Crystal  Space group  Case  Method  Remark  Formation energy [eV/atom]
rhombohedral zinc indium sulfide  -  isolated sheet, 1-layer slab  DFT (LDA)  doubtful: it includes the strain energy of another functional's geometry  -0.63
KRb3Bi8  P-4m2, No. 115  -  r²SCAN+D3(BJ)  doubtful: it includes the strain energy of another functional's geometry  -0.36
Ti12BCSi4  P-62m  -  LAK  doubtful: it includes the strain energy of another functional's geometry  -0.65
Ta3Nb2C5  R-3m, No. 166  -  DFT-PBE  doubtful: it includes the strain energy of another functional's geometry  -0.67
Ta3NbS8  P-3m1  -  PET-OMAD-S (machine-learned potential)  doubtful: it includes the strain energy of another functional's geometry  -1.10
InGa2AlSb2As2  Cm, No. 8  -  PBE+D3  doubtful: it includes the strain energy of another functional's geometry  -0.24
Hf2Ti4C3N3  Cm, No. 8  -  r²SCAN+rVV10  doubtful: it includes the strain energy of another functional's geometry  -1.59
LiCuInGaO4  P3m1, No. 156  -  DFT (r2SCAN)  doubtful: it includes the strain energy of another functional's geometry  -1.59